DFT results

According to r2SCAN meta-GGA, tetragonal ZrNi4Ge2 (space group P42/mnm) has a magnitude of the Ni quadrupole coupling constant of 2.26 MHz, a highest pure quadrupole resonance frequency of nickel of 1.14 MHz, a Ge-site Vzz of -3.09 ×10²¹ V/m², an EFG asymmetry parameter η at the Ge site of 0.43, a magnitude of the Ge quadrupole coupling constant of 14.7 MHz and a highest pure quadrupole resonance frequency of germanium of 2.40 MHz.